Calculated properties

the gas-phase dissociation GaCl(NH2) → GaCl + NH2 by ωB97M-V//ωB97X-D3(BJ) (remark: not checked against measurements) => D_0 1.29 eV
I atom loss from gaseous CHClI to form CHCl by PBE0-D3(BJ)//ωB97X-D3(BJ) (remark: not checked against measurements; a ground state's spin is unsure) => D_0 2.66 eV